triclinic SnAu₂K₂S₄ (space group P-1, no. 2), on the r2SCAN+rVV10 structure
functional: PBE0
calculated Eg: 3.36 eV
measured: band gap = 2.78 eV

CsCl-type CuY
functional: BEEF-vdW
atomic volume: 21.4 A^3/atom

rock-salt silver fluoride (space group Fm-3m, no. 225)
functional: optB86b-vdW
cell length a: 4.942 angstrom
measured: a = 4.92 Å (rocksalt, 298 K)

perovskite potassium copper fluoride (space group I4/mcm, no. 140)
functional: PBEsol
remark: in its own antiferromagnetic order
net spin moment: 0.00 μB per atom